DFT results

formula  system  functional  remark  isotropic ³³S hyperfine coupling a [MHz]  axial ³³S hyperfine coupling b (A∥ = a + 2b) [MHz]
monoclinic hafnium oxide  S-on-O substitution adjacent to an Y-on-Hf substitution (SO–YHf), charge 0, spin 1/2, on the O site with 3 Hf at a mean 2.08 Å, about C1 symmetry, nucleus: S with 2 O at 2.35 to 2.56 Å, 3 Hf at 2.44 to 2.76 Å and 1 Y at 2.90 Å, part of the defect and with the most spin  PBEsol on HSE06 geometries  this charge is never the stable one; the isotropic part lacks core polarization  27.8  53.6